monoclinic Pb3S2Se [No. 15] by GAM (remark: doubtful) => orientationally averaged effective hole mass (harmonic average) 0.204 m_0
MgCd2Te3 [C2] by optB88-vdW => orientationally averaged effective hole mass (harmonic average) 0.386 m_0